First-principles data

PBEsol with spin-orbit coupling run on CaAuSb (P63mc) finished: E_inv (PBEsol, negative for inverted bands) = -0.86 eV
PBEsol with spin-orbit coupling run on In2CaSb2 (R-3m) finished: E_inv (PBEsol, negative for inverted bands) = -0.41 eV